DFT results

The (10-11) surface of MoIr [P-6m2] was studied in DFT (r2SCAN), where its surface energy equals 3.00 J/m2. Within DFT (r2SCAN), the (121) orthorhombic gadolinium orthoaluminate surface is found to have a surface energy of 1.58 J/m2. The (121) surface of YW4C4 [I4/m] was studied in DFT (r2SCAN), where its surface energy equals 2.03 J/m2. the (110) Sr2TiGeO6 surface [Fm-3m] was studied in DFT (r2SCAN), where its surface energy equals 1.32 J/m2. A (001) slab of magnesium chromium iridium sulfide MgCrIrS4 [Imma] was studied in DFT (r2SCAN) (remark: may be polar), where its surface energy equals 1.03 J/m2. Within DFT (r2SCAN), the (100) surface of RbSnBi [Pnma] is found to have a surface energy of 0.17 J/m2. Within DFT (r2SCAN), the (110) intermetallic Sc6Au5 surface [Immm] is found to have a surface energy of 1.25 J/m2. The (11-1) surface of LiVO3 [P21/c] was studied in DFT (r2SCAN) (remark: perhaps lowered by a distortion), where its surface energy equals 0.59 J/m2.